tetragonal Pt4Pd5Zn4(110) surface (space group #87), 6.8-Å-thick slab
functional: r2SCAN
work function Φ: 5.0 eV

monoclinic In2Al5As7 (space group #8), neutral In-on-As antisite (site 7 of 7), 42-atom supercell
functional: HSE06
remark: doubtful: the moment doesn't fit the electron count, so bands are partly filled on this k-mesh
calculated maximum gap around the Fermi energy: 0.767 eV
calculated HOMO-LUMO gap: 0.000 eV
net spin magnetic moment per cell: 1 Bohr magnetons
maximum local spin moment: 0.173 Bohr magnetons

triclinic BaGeTe3 (space group #2)
functional: r2SCAN
remark: doubtful: it relaxed to a cell whose proportions differ from the given one's by over 8%
direction-averaged hole mass m_h (harmonic mean): 0.346 mₑ

rhombohedral Y4PdZn2Al(10-10) surface (space group #166), 5.7-Å-thick slab
functional: r2SCAN+SOC
electronic DOS in a window of about ±0.2 eV centered on the Fermi energy: 0.690 states/eV per atom